- gaseous TaFCl4, name: tetrachlorofluorotantalum: ωB97M-V without VV10//ωB97X-D3(BJ) electric dipole moment 0.13 D
- post-reaction complex of the ligand exchange WCl₆ + Al(C₂H₅)₃ → W(C₂H₅)Cl₅ + Al(C₂H₅)₂Cl in the gas phase, singlet spin state: PBE0-D3(BJ)//ωB97X-D3(BJ) (remark: not checked against measurements) relative enthalpy ΔH at 298 K (isolated reactants taken as zero) -133.8 kJ mol⁻¹
- unmodified molybdenum (110), ordered monolayer of the alcohol C12H26O (R-OH → RO* + ½ H2, R = dodecyl), molecules packed at 3.58 per nm², 1 to a cell: optB88-vdW on rev-vdW-DF2 geometries (remark: not checked against measurements; noisy by about 0.05 eV) bare-substrate work function 4.85 eV
- underdense amorphous InGaZnO₄ of density 5.24 g/cm³, O vacancy (charge +1; the missing O was bonded to 1 In and 3 Zn; nearest metals In at 1.9 Å, Zn at 2.3 Å, Zn at 2.3 Å, Zn at 2.5 Å and Ga at 3.8 Å): HSE06 hybrid DFT (remark: not checked against measurements; a learned potential made the glass) energy relative to the average of the states with one more and one fewer electron (positive means this form is never stable) 0.76 eV